At the TASK level, N_O near the a-Al<sub>2</sub>O<sub>3</sub>/a-InGaZnO<sub>4</sub> interface (2.6 Å into the amorphous Al2O3 from interface 2, at a site bonded to 2 Al) (remark: one site in one model; one charge is only metastable; the glass itself may hold the carrier; not converged with the cell's size; its depth differs with its charge; the same calculation in HSE06 missed its lab check) shows a (+3/+2) charge transition level above the a-InGaZnO<sub>4</sub> VBM of -0.35 eV.

According to r2SCAN, a free-standing 1.71 nm diameter [110] nanowire of TiAl intermetallic (P4/mmm, tetragonal) (indices of the four-atom cell, 40 atoms per repeat, as Al20Ti20, 300 K, current along the wire, by projection on atomic spheres) (remark: magnetic here, unlike the bulk, perhaps spuriously) has a fraction of the ballistic conductance carried by undercoordinated atoms of 50.0 %.

According to r2SCAN, an O atom (bonded to 1 In and 3 Ga; to 3 Ga without the defect; 2.56 Å from the defect) at interstitial H (charge -1; as a hydroxyl; nearest metals Ga at 2.5 Å, Ga at 2.6 Å, Ga at 2.6 Å, In at 2.8 Å and In at 2.8 Å) in amorphous In-Ga-Zn oxide (In:Ga:Zn = 3:2:1) (remark: such values missed their lab check; a learned potential made the glass; it may ionize in a larger cell; metals trap two of the electrons, and in HSE06 such forms are almost never as stable as charge +1; includes a lasting rearrangement of the glass) has a C_Q(¹⁷O) of -3.34 MHz and an electric field gradient asymmetry parameter of 0.80.

According to HSE06-D3(BJ)//r²SCAN+rVV10, the reaction O-Al(OMe)2* + H2O → O-Al(OH)(OMe)* + MeOH (co-reactant's ligand exchange; following O-H* + Al(OMe)3 → O-Al(OMe)2* + MeOH; the grafted Al is bonded to one O and one OH of the surface) on hydroxylated α-cristobalite SiO<sub>2</sub>(101) (single silanols, 4.9 OH/nm²) (1.63 nm² cell) has a theoretical energy gap of the unreacted thin slab including surface states of 5.99 eV, a pre-reaction HOMO level of the slab relative to E<sub>vac</sub> of -7.38 eV, a position of the initial slab's lowest empty electronic state relative to E<sub>vac</sub> of -1.39 eV, a theoretical band gap of the thin slab at the transition state (surface states included) of 6.25 eV, a theoretical thin-slab band gap with surface states for the product surface after any gaseous product has desorbed of 6.44 eV and a vacuum-referenced highest occupied level of the reacted slab once any volatile product has desorbed of -8.16 eV.

At the r²SCAN on HSE06 geometries level, Ir in an interstitial position in alpha-Al<sub>2</sub>O<sub>3</sub> (R-3c, rhombohedral) (charge -2, spin 1/2, about C1 symmetry, nucleus: O with 3 Al at 1.81 to 1.92 Å and 1 Ir at 2.31 Å, part of the defect, 2.31 Å from the atom with the most spin) (remark: a lower, rearranged state exists; in a test radical the isotropic part was over 25% off the all-electron value) shows a Fermi contact hyperfine coupling a<sub>iso</sub> of ¹⁷O of -112 MHz and an anisotropic part b of the ¹⁷O hyperfine interaction (A∥ = a<sub>iso</sub> + 2b) of -27.7 MHz.

According to binary-encounter-Bethe (BEB) theory on G0W0 levels//ωB97X-D3(BJ), gaseous RhCp(CO)(PF3) (name: carbonyl(cyclopentadienyl)(trifluorophosphine)rhodium) (remark: not checked against measurements) has a total ionization cross section at an incident electron energy of 50 eV of 24.4 Å², a total ionization cross section at an incident electron energy of 70 eV of 26.5 Å², a total ionization cross section at an incident electron energy of 100 eV of 26.5 Å², a total ionization cross section at an incident electron energy of 200 eV of 22.1 Å², a total ionization cross section at an incident electron energy of 500 eV of 13.6 Å² and a total ionization cross section at an incident electron energy of 1000 eV of 8.38 Å².

At the transition-state theory on PBEsol level, a single Mg adatom at a close-packed step on vicinal Rh(100) (remark: the same calculation in r2SCAN+rVV10 missed its lab check on barriers) shows a step-edge diffusion hop rate per path along the lower side of the step at 25 °C of 6.5e+06 s⁻¹, a step-edge diffusion hop rate per path along the lower side of the step at 100 °C of 9.8e+07 s⁻¹, a step-edge diffusion hop rate per path along the lower side of the step at 250 °C of 2.1e+09 s⁻¹ and a step-edge diffusion hop rate per path along the lower side of the step at 400 °C of 1.2e+10 s⁻¹.

At the r²SCAN-D4//ωB97X-D3(BJ) level, the encounter complex of TaI<sub>5</sub> and (CH<sub>3</sub>)<sub>3</sub>CNH<sub>2</sub> in the gas-phase protolysis yielding Ta((CH<sub>3</sub>)<sub>3</sub>CNH)I4 and HI (singlet) (remark: not checked against measurements) shows a ΔH(298 K) relative to separated reactants of -95.0 kJ/mol.

According to r2SCAN, a substitutional Cr impurity at the Zr site in zirconium carbide (ZrC) (Fm-3m, cubic) has a Cr Bader charge of 1.34 e, a local magnetic moment on Cr of 2.46 μB, a relaxation volume of -6.2 Å³ and a closest Cr-C contact of 2.32 Å.

At the optB86b-vdW on r²SCAN geometries level, vanadium diffusion by exchange with a vacancy in molybdenum carbide (Mo<sub>2</sub>C) (Pbcn, orthorhombic) (on Mo's site, paired with a vacancy of Mo, axes a < c < b) (remark: the same calculation in r2SCAN missed its lab check; a structure wasn't relaxed in its final electronic state) shows an extrinsic diffusion activation energy (fixed vacancy concentration) of 2.52 eV.

At the rev-vdW-DF2 level, the reaction AlF3* → AlF2* + F* on Al-terminated Ni2Al3(10-11) (remark: this method puts whole depositions too far uphill) shows a ΔE of reaction with adsorbates at infinite separation of 0.38 eV.

According to HSE06, Ta on Ga's site in zinc-blende GaP (F-43m) (net spin 1 μB at charge +1 and 2 μB at charge 0) has a mass-weighted structural difference ΔQ = (Σ m<sub>i</sub> ΔR_i²)^½ between charge states +1 and 0 of 1.12 amu^½ Å and a maximum displacement of any atom between the q = +1 and q = 0 geometries of 0.03 Å.

According to G0W0@ωB97X-D3(BJ)//ωB97X-D3(BJ), gaseous NC4H8 (name: the neutral radical of the pyrrolidino ligand) (remark: not checked against measurements) has a negative of the energy of occupied level 1 relative to vacuum, counted from the highest, degenerate levels grouped of 9.4 eV, a negative of the energy of occupied level 2 relative to vacuum, counted from the highest, degenerate levels grouped of 9.8 eV, a negative of the energy of occupied level 3 relative to vacuum, counted from the highest, degenerate levels grouped of 10.4 eV, a negative of the energy of occupied level 4 relative to vacuum, counted from the highest, degenerate levels grouped of 12.2 eV, a negative of the energy of occupied level 5 relative to vacuum, counted from the highest, degenerate levels grouped of 12.5 eV and a negative of the energy of occupied level 6 relative to vacuum, counted from the highest, degenerate levels grouped of 13.3 eV.

According to r2SCAN, a native N interstitial next to a substitutional Ge impurity at the Al site in w-AlN (charge 0, Cs symmetry, local vibrational mode: the only one, an asymmetric N-N-Ge stretch) has an isotopic shift in harmonic frequency on replacing the defect's ¹⁴N with ¹⁵N of -22.7 cm⁻¹ and a harmonic isotopic shift on substituting ¹⁵N for ¹⁴N at a site 1.48 Å from the defect's N of -13.2 cm⁻¹.

According to rev-vdW-DF2, AbbA BccB → AbbA CaaC sliding of GaSe-type Ga<sub>2</sub>SeTe (Te-Ga-Ga-Se from the bottom) on GaSe-type Ga<sub>2</sub>SeTe (Se-Ga-Ga-Te from the bottom) (sites lettered from the bottom, anions in capitals) (remark: not checked against measurements) has a lattice constant (fixed at the monolayer value) of 3.945 Å, a change in the electrostatic potential step (top vacuum minus bottom vacuum) of 74.9 mV, a magnitude of ΔP_2D/2 on switching (out-of-plane dipole per unit area) of 0.332 pC/m, a monolayer 2D elastic constant C11 of 63.9 N/m and a monolayer 2D elastic constant C12 of 13.8 N/m.

According to r2SCAN, H in an interstitial position next to a substitutional N impurity at the O site in cuprite (Cu<sub>2</sub>O) (charge 0, Cs symmetry, atom: the defect's H, with 1 N and 2 Cu as neighbours) (remark: the structure may be metastable in r2SCAN) has an on-site force constant along the stiffest axis (all other atoms fixed) of 30.9 eV/Å², an on-site force constant along the intermediate principal axis (all other atoms fixed) of 2.82 eV/Å², an on-site force constant along the softest direction (all other atoms fixed) of 1.98 eV/Å² and a H − D isotopic difference in harmonic zero-point vibrational energy (ZPVE) of 79 meV.

According to r2SCAN, Ta at the Σ3 (112) symmetric tilt boundary with a [1-10] tilt axis in fcc iridium (1.38 solute atoms per nm²) (remark: this method missed its lab check; the solute's site lies off the boundary plane) has an E<sub>seg</sub> at the most stable site (reference: most stable site in bulk Ir, negative = bound) of 0.17 eV.

At the DD-r²SCAN level, Mg on Ti's site in rutile TiO2 (P42/mnm) (net spin 1 μB at charge -1 and 0 μB at charge -2) (remark: one charge is never the lowest (negative U); depends on the cell's size; such values missed their lab check) shows a 1D effective phonon energy ħΩ, charge -1, -1/-2 CCD of 31 meV, an E(q = -2, R<sub>eq</sub> of q = -1) − E(q = -2, R<sub>eq</sub> of q = -2) of 1.50 eV, a Huang–Rhys S of the final charge state -2 after a vertical transition at the geometry of charge state -1 of 38, a 1D effective phonon energy ħΩ, charge -2, -1/-2 CCD of 35 meV and an emission FWHM at 0 K for electron capture in charge state -1 of 0.57 eV.

At the r²SCAN-D4/SMD//B3LYP-D4 level, the aqueous oxidation of the Si-Si bond of SiH(SiH3)F-SiH3 (a cluster model of silicon) by H2O2 with F⁻ (3 further explicit waters, etchant at 1 mol/L, its parts already together, multistep oxidation) (remark: this method missed its lab check; no saddle was found, so a constrained structure stands in for it) shows a Gibbs energy of activation for TS1 measured from the separated reactants (Si-O formation and H transfer, 25 °C) of 36.7 kJ/mol.

At the HSE06 level, a substitutional Al impurity next to a substitutional Al impurity in Ge-I (net spin 0 μB at charge 0 and 1 μB at charge -1) (remark: the pair isn't bound at some charges; one charge would lose its carrier to a band; such energies were too low in their lab check) shows a vertical optical emission energy, conduction band to defect, charge 0 before capture of 0.70 eV and a vertical photoionization energy for hole emission from charge state 0 of 0.09 eV.

According to r2SCAN, an O atom (bonded to 2 In and 2 Zn; 3.35 Å from the defect) at an O vacancy holding one H (charge -1; as H on metal; the missing O was bonded to 4 Zn; nearest metals Zn at 1.8 Å, Zn at 1.8 Å, Zn at 2.0 Å, Zn at 2.1 Å and Zn at 2.9 Å) in amorphous indium zinc oxide with an atomic In:Zn ratio of 1:2 (remark: not checked against measurements; a learned potential made the glass; it may ionize in a larger cell; metals trap two of the electrons, and in HSE06 such forms are almost never as stable as charge +1; without the cell's charged background, about 0.2 eV higher per unit of positive charge; with the core hole its sign may differ) has an initial-state O 1s core-level binding energy shift relative to the O average in the defect-free film of 0.11 eV and an O 1s binding energy shift without final-state effects, relative to the same atom in the absence of the defect of 0.03 eV.

According to collision-limit rate theory on r²SCAN-D4//ωB97X-D3(BJ), the protolytic elimination of HCl from RuHCl(CO)<sub>3</sub> + H<sub>2</sub> to form RuH<sub>2</sub>(CO)<sub>3</sub> in the gas phase (remark: the same calculation in ωB97M-V missed its lab check on rates; no saddle was found, and the real rate may be far lower) has a log10 of the upper-bound bimolecular rate constant in cm³/(molecule·s) at 100 °C (high-pressure limit) of -19.9, a log10 of the upper-bound bimolecular rate constant in cm³/(molecule·s) at 200 °C (high-pressure limit) of -17.3, a log10 of the upper-bound bimolecular rate constant in cm³/(molecule·s) at 300 °C (high-pressure limit) of -15.6 and a log10 of the upper-bound bimolecular rate constant in cm³/(molecule·s) at 400 °C (high-pressure limit) of -14.5.

At the r2SCAN level, P on B's site at the As core of the 30° Shockley partial in BAs (F-43m, cubic) (Burgers vector 1/6⟨112⟩, line along ⟨110⟩, glide plane (111), core structure: glide set, with its core atoms paired along the line, one defect per 13.5 Å of line) (remark: not checked against measurements) shows a +1/0 charge-state transition energy at the dislocation core, referenced to the bulk valence band edge of 0.25 eV, a +2/+1 charge-state transition energy in the bulk crystal, away from the dislocation, referenced to the bulk valence band edge of 0.65 eV and a +1/0 charge-state transition energy in the bulk crystal, away from the dislocation, referenced to the bulk valence band edge of 1.06 eV.

At the RPBE//r²SCAN+rVV10 level, the reaction Fe* + 3 F* + 2 Hacac(g) → Fe vacancy + FeF(acac)2(g) + 2 HF(g) at a top Fe atom (originally bonded to 5 F) on 5-fold site on the FeF<sub>3</sub>(01-12) surface (1.33 nm² cell) (remark: r2SCAN+rVV10 missed its lab check on which materials etch) shows a total reaction energy per atom removed of 1.96 eV.

At the RPBE//rev-vdW-DF2 level, the reaction Zr(CH3)2Cp2* → Zr(cyclo[CCHCHCHCH])(CH3)2(Cp)* + H* on Si-terminated ZrSi2(021) (axes c < a < b) (remark: this method puts whole depositions too far uphill) shows a ΔE of reaction with adsorbates at infinite separation of -0.15 eV.

At the LDA on r²SCAN+rVV10 geometries level, a shorted capacitor of polar (Pca21) HfO2 (001) between Mo(110) electrodes (8 cation planes thick, bcc Mo strained to fit the film, abrupt single-domain model, polarization counted from cubic fluorite, with 1/2 O removed for each outermost cation at its top interface) (remark: not checked against measurements; such voltages were far off in lab checks, mostly with the wrong sign) shows a built-in bias from the top-minus-bottom electron barrier difference at zero electric displacement of -0.69 V.

According to dielectric-dependent range-separated hybrid r²SCAN, Se-site Ti in free-standing InSe single layer has a stable charge state at midgap Fermi level of 0.00 e, a most positive stable charge state of 1 e and a lowest stable charge state of -1 e.

At the r2SCAN level, a substitutional Li impurity at the Mg site next to a substitutional B impurity at the Mg site in B1 MgO (in its lowest form at each charge) (remark: the supercell may bias an open shell's anisotropy; not checked against measurements) shows a min eig(P<sub>ij</sub>), elastic dipole tensor, q = -1, E<sub>F</sub> − E<sub>VBM</sub> = 0 (positive for expansion) of -3.4 eV, an elastic dipole P<sub>mid</sub> (intermediate eigenvalue, positive for outward expansion of the crystal), charge -1, E<sub>F</sub> = VBM of -1.2 eV and a maximum eigenvalue of the elastic dipole tensor P<sub>ij</sub> for q = -1 and E<sub>F</sub> = E<sub>VBM</sub> (positive = expansive) of 7.8 eV.

At the r2SCAN level, titanium silicide (TiSi<sub>2</sub>) (Fddd, orthorhombic) (C54 structure, axes b < a < c, in compression along [100], other stresses relaxed) (remark: past the first instability in r2SCAN) shows an energy increase ΔE over the unstrained state at 12% compressive strain of 289.7 meV per atom, an energy increase ΔE over the unstrained state at 14% compressive strain of 415.8 meV per atom, an energy increase ΔE over the unstrained state at 14.8% compressive strain of 473.4 meV per atom and an energy increase ΔE over the unstrained state at 15% compressive strain of 488.3 meV per atom.

According to HSE06 ΔSCF on r²SCAN+rVV10 geometries, a Mo atom (in F5Mo; bonded to 5 F, and to O of the surface) of reacted MoF6 (split into F5MoO (with O from the slab, on La) and F (on La)) on La<sub>2</sub>O<sub>3</sub>(0001) (hexagonal phase, clean surface) (coverage 0.83 per nm²) (remark: not checked against measurements; other products may be lower; a little less sure, as it converged slowly; less sure for a transition metal in a compound) has a shift in Mo 3d5/2 core ionisation energy relative to molybdenum attached to 6 F in MoF<sub>6</sub> gas of -5.84 eV.

At the HSE06 level, Si-on-Hf substitution near the interface between an orthorhombic Hf<sub>0.5</sub>Zr<sub>0.5</sub>O<sub>2</sub>(100) overlayer and amorphous SiO<sub>2</sub> (6.3 Å into the orthorhombic Hf0.5Zr0.5O2 from interface 1, at a site bonded to 7 O) (remark: one site in one model; this method missed its lab check; includes rebonding) shows a mass-weighted atomic displacement on charge capture or emission, ΔQ (0/-2) of 8.7 amu^½ Å.

At the r2SCAN level, N trapped at a vacancy of Ta in tantalum aluminum carbide (Ta<sub>2</sub>AlC) (P6<sub>3</sub>/mmc, hexagonal) (N next to 3 Al and 1 Ta) (remark: rough, from a coarse k-mesh) shows a relaxation volume of 3.2 Å³.